Simulation summary

We ran hybrid DFT (HSE06) on Ti7WC6N2 (space group Pm) and found that its N(E) within ~0.4 eV of E_F is 0.236 states/eV per atom.

When a neutral Bi-on-In antisite in MgIn2Bi (space group P4/mmm) (32-atom cell, from the pure elements) is calculated with DFT (PBEsol) (remark: doubtful), the formation energy E_f is 0.03 eV.

When rhombohedral ordered Mg₀.₂Cd₀.₈S (space group R3m) is calculated with MACE-MPA-0 (machine-learned potential), the formation energy from the elements is -0.80 eV per atom.

We ran hybrid DFT (HSE06) on the (001) surface of Zr3Al2O (space group P4132) (3.7 Å film) (remark: doubtful: this k-mesh is coarse for a metal) and found that its vacuum work function is 3.33 eV.

When F substituting for O (F_O) (site 7 of 7) in monoclinic La₂Zr₂GeO₉ (space group C2/m) (on 1 of 18 sublattice sites) is calculated with hybrid DFT (HSE06) (remark: doubtful: it includes the strain energy of another functional's geometry), the energy of substitution is 1.30 eV.

We ran DFT (r2SCAN) on Sr3Ca3Sn2Si (space group P-62c) and found that its E_mix (ref. SrCaSn and SrCaSi, both P6̄2m) is 5.747 meV atom⁻¹.

When a sheet of tetragonal zirconium monotelluride (space group P4/nmm) (layer count 3) is calculated with r2SCAN+D3(BJ), the ⟨d_NN⟩ is 2.940 Å, the geometric thickness (center to center of the outermost atoms) is 18.39 Å and the average layer-to-layer distance is 7.064 Å.

When Ga substituting for Sb (site 2 of 3) in Co4AsSb3 (space group Pmm2) (1 in 12) is calculated with DFT (PBEsol), the N(E) within ~0.4 eV of E_F is 0.714 states/eV per atom.

We ran hybrid DFT (HSE06) on W substituting for Nb (W_Nb) (site 2 of 2) in trigonal HfNb₂Mo₃N₆ (space group P312) (on 1 of 6 sublattice sites) and found that its N(E) within ~0.4 eV of E_F is 0.323 states/eV per atom.

When the (0 0 1) surface plane of cupric molybdate-III (11.6 Å thick film) is calculated with hybrid DFT (HSE06) (remark: not the ground state), the surface energy per unit area is 0.29 J/m^2.

We ran hybrid DFT (HSE06) on Sb substituting for S (Sb_S) (next to 2 Ba, 3 K and 1 Th) in monoclinic K₂BaThS₄ (space group P2/m) (on 1 of 16 sublattice sites) (remark: doubtful) and found that its calculated widest gap in the density of states around E_F is 1.018 eV.

We ran DFT (PBEsol) on As substituting for N (As_N) (next to 4 Ga) in orthorhombic ordered Ga₀.₈Al₀.₂N (space group Imm2) (on 1 of 25 sublattice sites) and found that its calculated widest gap in the density of states around E_F is 1.476 eV and its calculated energy of the lowest unoccupied state relative to the highest occupied state is 1.476 eV. Experimentally, Ga0.8Al0.2N (alloy, P63mc) has an optical gap of 3.88 eV (film, n-type, on sapphire, from transmission cut-off near 320 nm, nominal composition, optical transmission).

When the (1 1 0) surface plane of tetragonal Hf₅Fe₄Zn (space group P4/mmm) (8.8 Å thick film) is calculated with hybrid DFT (HSE06) (remark: doubtful: it includes the strain energy of another functional's geometry), the surface energy per unit area is 2.58 J/m^2.

We ran hybrid DFT (HSE06) on a neutral Ti vacancy defect (Vac_Ti) in cubic Sr₂TiCrO₆ (space group Fm3̄m) (40-atom supercell) and found that its N(E) within ~0.4 eV of E_F is 0.007 states/eV per atom, its net spin magnetisation per cell is 4 μB and its maximum site-projected spin moment is 1.136 μB.

When orthorhombic CoPt₅Ni₆ (space group Immm) is calculated with DFT (r2SCAN), the net magnetic moment μ is 0.74 μB/atom.

When a neutral Hf self-interstitial (Hfᵢ) in rhombohedral HfZrVS₆ (space group R3) (pure-element reservoirs, 36-atom supercell) is calculated with r2SCAN+D3(BJ) (remark: doubtful: the run may have ended in a false, metastable or unconverged electronic or spin state), the formation energy E_f is -5.53 eV.

We ran DFT (r2SCAN) on a neutral Al antisite on the Ru site (Al_Ru) in tetragonal RuPt₄Cu₂Al (space group P4/mmm) (pure-element reservoirs, 32-atom supercell) and found that its formation energy E_f is -3.24 eV.

When a neutral Cu interstitial in InGa6As7 (space group R3) (28-atom cell) is calculated with hybrid DFT (HSE06), the calculated widest gap in the density of states around E_F is 0.966 eV and the calculated energy of the lowest unoccupied state relative to the highest occupied state is 0.000 eV.

When monoclinic ordered W₀.₂₅Mo₀.₇₅P₁.₅Sb₀.₅ (space group Cm) is calculated with PET-OMAD-S (machine-learned potential), the formation energy from the elements is -0.38 eV per atom.

We ran DFT (r2SCAN) on chalcopyrite GaAlAs2 (space group I-42d) and found that its calculated lowest direct band-gap energy E_dir is 1.796 eV.

We ran DFT (r2SCAN) on Sn substituting for Ge (Sn_Ge) in trigonal CaPtGe (space group P31m) (on 1 of 9 sublattice sites) and found that its energy of substitution is -0.15 eV.

When the (112̄0) surface plane of trigonal Cd₂ZnSSe₂ (space group P3m1) (4.1 Å thick film) is calculated with hybrid DFT (HSE06), the calculated E_g is 3.05 eV.

We ran optPBE-vdW on Ti substituting for Hf in HfCuGe2 (space group P4/nmm) (1 in 8) and found that its N(E) within ~0.4 eV of E_F is 0.384 states/eV per atom.

When a neutral Te vacancy in CsCrTe2 (space group R-3m) (28-atom cell) is calculated with DFT (PBEsol), the net spin magnetisation per cell is 23 μB and the maximum site-projected spin moment is 3.458 μB.